Calculated properties

According to DFT-r2SCAN, a neutral Mg vacancy in MgZnSSe (space group P63mc) (32-atom cell) (remark: doubtful: the moment doesn't fit the electron count, so bands are partly filled on this k-mesh) has a net spin magnetic moment per cell of 1.595 μ_B and a maximum atom-resolved spin moment of 0.219 μ_B.